Calculated properties

With rev-vdW-DF2, we obtain for cubic SrN2O6 [Pa-3] a formation energy of -1.22 eV/atom. Measurements on it find a formation enthalpy of -975.9 kJ/mol (298 K).
With optB86b-vdW, we obtain for rhombohedral VCl3 (vanadium chloride) [R-3] a formation energy of -1.47 eV/atom. In the lab, it shows a formation enthalpy of -580.7 kJ/mol, or -1.505 eV/atom (298 K).
Calculations on perite BiPbO2Cl with RPBE yield a formation energy of -1.17 eV/atom.
Calculations on Cr5Ge3 [I4/mcm] with HSEsol yield a formation energy of -0.07 eV/atom.